Computed values

When a (10-10) slab of Ag (thickness ≈ 10 Å, Au substituted for the outermost Ag) is calculated with PBEsol, the workfunction is 5.0 eV.

When a hexagonal TaNbCP(11-20) slab (P-6m2, hexagonal) (thickness t = 4.0 Å) is calculated with PBEsol, the workfunction is 4.7 eV.

When an orthorhombic SnSi2CGe2(100) slab (Imm2, orthorhombic) (thickness t = 5.4 Å) is calculated with PBEsol, the workfunction is 4.7 eV.

When a tetragonal AuCuFe2Bi2(001) slab (P-4m2, tetragonal) (thickness t = 15.2 Å) is calculated with PBEsol, the workfunction is 3.8 eV.

We ran LDA on a TiN(001) slab (thickness t = 10.5 Å) and found that its workfunction is 3.2 eV. In experiments on TiN (Fm-3m), the work function is 3.75 eV.

We ran optB88-vdW on a trigonal PtNiTe2(10-10) slab (P-3m1, trigonal) (thickness t = 10.8 Å) and found that its workfunction is 4.8 eV.

When a rhombohedral NaMoO2(11-20) slab (R-3m, rhombohedral) (thickness t = 7.1 Å) is calculated with PBEsol, the workfunction is 2.5 eV.

When a monoclinic PtNiGeSi(010) slab (P2_1/m, monoclinic) (thickness t = 7.2 Å) is calculated with PBEsol, the workfunction is 4.8 eV.

We ran PBEsol on an orthorhombic Ca2MgPdZn(100) slab (Imm2, orthorhombic) (thickness t = 4.4 Å) and found that its workfunction is 2.9 eV.

When a (001) slab of LuS (~11 Å thick) is calculated with PBEsol, the workfunction is 2.6 eV.

We ran LDA on a beta-FeP4(001) slab (thickness t = 8.2 Å) (remark: doubtful) and found that its workfunction is 5.5 eV.

When the (11-20) surface of Ge2SiC (P3m1) (3.5 Å film) is calculated with LDA, the workfunction is 4.6 eV.

We ran PBE on a monoclinic CuIn2(010) slab (C2/m, monoclinic) (thickness t = 5.3 Å) and found that its workfunction is 4.0 eV.

When a half-Heusler MgPtSb(110) slab (thickness t = 4.5 Å) is calculated with PBEsol, the workfunction is 4.0 eV.

We ran r²SCAN on a monoclinic RuIr(100) slab (C2/m, monoclinic) (thickness t = 8.8 Å) and found that its workfunction is 5.4 eV.

We ran PBE on a (010) slab of TaWMo (approximately 14 Å thick, indexed in the unit cell of the ordered structure) and found that its workfunction is 4.6 eV.